Crystal  Space group  Case  Functional  Result
Y₂Ge₂O₇  P4₃2₁2  -  DD-r²SCANH with spin-orbit coupling  DD-r2SCANH minimum direct gap minus fundamental gap 0.00 eV
HfNiGe  Pnma  (101) surface, no spin  DFT-r2SCAN  surface energy per unit area 2.04 J m-2
Ni₇Pd₅  C2/m  -  DFT-r2SCAN  modulus of rigidity 66 GPa; E 177 GPa
CoAuSn₂ (10-10) surface  P-3m1  -  RPBE  energy of hydrogen adsorption with the revised Perdew–Burke–Ernzerhof (RPBE) functional -0.06 eV
BaSi2-type SrGe₂  -  -  r²SCAN+rVV10  net spin moment 0.00 μ_B/atom
HfS₃  P2₁/m  -  r²SCAN+D4  E_exf per unit area 16.3 meV/Å²; exfoliation energy excluding the vdW contribution 5.15 meV/Å²
Ba₃SiS₅ (021) surface  Pnma  -  r²SCAN+rVV10  surface energy per unit area 0.61 J m-2
Pt₅Zn₆  Immm  -  DFT-r2SCAN  net spin moment 0.00 μ_B/atom
AgZn2InS4  I-42m  -  r²SCAN+rVV10  hydrogenic donor binding energy 30.7 meV; a_B* of a hydrogen-like donor 26.0 angstrom; static dielectric constant for point-charge screening 9.0
Pb3V2O8  P21/c  -  HSE06, of the electrons alone, at long wavelengths  Δn 0.097; refractive index (RI) 2.125
Zr₅C₄ (0001) surface  R-3m  -  RPBE  energy of hydrogen adsorption with the revised Perdew–Burke–Ernzerhof (RPBE) functional -1.20 eV
Ba₂GeSb₄S₁₀  P4₂/mbc  -  r²SCAN+rVV10  net spin moment 0.00 μ_B/atom